Calculated properties

With r²SCAN, we obtain for orthorhombic MgZn2S3 in Cmc21, No. 36 a hole Fröhlich polaron binding energy of 69 meV and a large-polaron binding energy for electrons of 31 meV.
Calculations on rhombohedral boron carbide with r²SCAN yield a hole Fröhlich polaron binding energy of 16 meV and a large-polaron binding energy for electrons of 18 meV.
With r²SCAN, we obtain for rhombohedral silver indium sulfide in R-3m, No. 166 a hole Fröhlich polaron binding energy of 35 meV and a large-polaron binding energy for electrons of 29 meV.
With r²SCAN, we obtain for cubic ordered In0.25Al0.75Sb in P-43m, No. 215 a hole Fröhlich polaron binding energy of 5 meV and a large-polaron binding energy for electrons of 4 meV.
Calculations on scheelite-type hafnium germanate with r²SCAN yield a hole Fröhlich polaron binding energy of 339 meV and a large-polaron binding energy for electrons of 162 meV.
Calculations on tetragonal ordered Hf0.5Zr0.5O2 in P-4m2, No. 115 with r²SCAN yield a hole Fröhlich polaron binding energy of 239 meV and a large-polaron binding energy for electrons of 180 meV.
Calculations on tetragonal zircon BVO in I41/amd, No. 141 with r²SCAN yield a hole Fröhlich polaron binding energy of 138 meV and a large-polaron binding energy for electrons of 220 meV.
With r²SCAN, we obtain for TiRhBi in F-43m a hole Fröhlich polaron binding energy of 10 meV and a large-polaron binding energy for electrons of 9 meV.
Calculations on Cd2Ge2AsP3 in C2 with r²SCAN yield a hole Fröhlich polaron binding energy of 5 meV and a large-polaron binding energy for electrons of 3 meV.
With r²SCAN, we obtain for h-gallium telluride a hole Fröhlich polaron binding energy of 7 meV and a large-polaron binding energy for electrons of 6 meV.
With r²SCAN, we obtain for RbAuTe in Pmma a hole Fröhlich polaron binding energy of 17 meV and a large-polaron binding energy for electrons of 17 meV.
Calculations on orthorhombic Mg2(BO3)F in Pnma, No. 62 with r²SCAN yield a hole Fröhlich polaron binding energy of 946 meV and a large-polaron binding energy for electrons of 185 meV.